Compound, Symmetry, System, Functional, Remark, Result
La7Pd3, P6_3mc, r2SCAN structure, HSE, -, ballistic conductance per unit area across the (0001) plane 0.286 ×10¹⁵ S/m²; ballistic conductance per unit area across the (10-10) plane 0.196 ×10¹⁵ S/m²; ballistic conductance per unit area across the (11-20) plane 0.200 ×10¹⁵ S/m²; ballistic conductance per unit area across the (10-11) plane 0.260 ×10¹⁵ S/m²
substitutional N at the O site in amorphous Ga2O3, -, "Fermi level at the conduction band minimum, against ½N2 and ½O2", r²SCAN, "a learned potential made the glass; not checked against measurements, and a related check on crystals missed", SD of E_form over sites (charge state +1) 0.40 eV; SD of E_form over sites (charge state -1) 0.31 eV
iridium, Fm-3m, "free-standing (110) nanofilm (thickness 0.27 nm), 2 atomic layers", r²SCAN, -, "relaxed interlayer spacing d_1,2 (layers numbered from the top) 0.845 angstrom"
gaseous GaClI2, -, name: chlorodiiodogallium, B2GP-PLYP-D3(BJ)//ωB97X-D3(BJ), -, IE_v 9.83 eV
a-InGaZnO4 obtained at a quenching rate of 270 K ps⁻¹, -, "Ga atom (bonded to 4 O; 2.32 Å from the defect) at interstitial H (charge +1; as a hydroxyl; nearest metals Ga at 2.3 Å, Zn at 2.5 Å, Zn at 2.6 Å, Ga at 2.6 Å and Zn at 2.8 Å)", r²SCAN, "not checked against measurements; a learned potential made the glass; includes a lasting rearrangement of the glass; without the cell's charged background, about 0.2 eV higher per unit of positive charge; with the core hole its sign may differ", "ΔE_B(Ga 1s, initial state) with respect to the pristine-film Ga average 0.34 eV; initial-state ΔBE(Ga 1s) vs. the same atom without the defect 0.27 eV"
"thermal ALD of RuSi on Ru/Si-terminated CsCl-type RuSi(110) from Ru3(CO)12, then SiH4", -, "doses: 10 Pa for 2 s then 100 Pa for 10 s, with 5 s purges", a mean-field microkinetic model on rev-vdW-DF2 (worse than guessing on published processes), "this model missed its lab check; growth from the precursor alone may be false; the model has no sink for the precursor's carbon, so any that stays limits growth; unlimited, CVD-like growth from an endless supply of gas, off the film's composition, with solid C favoured", net Ru atom uptake per ALD cycle at 200 °C 460 atoms/nm²; net Si atom uptake per ALD cycle at 200 °C 690 atoms/nm²; net Ru atom uptake per ALD cycle at 400 °C 140000 atoms/nm²; net Si atom uptake per ALD cycle at 400 °C 210000 atoms/nm²
"P42/nmc tetragonal ZrO2, Gd on 6.25% of cation sites, compensating O vacancies on 1.56% of O sites", -, "clamped to the polar phase's (111) plane at -1% biaxial strain, in its own lowest orientation, one quasi-random Zr30Gd2O63 cell", GGA-PBEsol, not checked against measurements, mean optical dielectric constant 5.52
an extra Li atom in borosilicate glass with four B to 15 Si, -, "charge +1, mean over cells", r²SCAN, not checked against measurements; the glass is a bond-switching model, energy barrier to migrate 10 Å from the most stable site 0.64 eV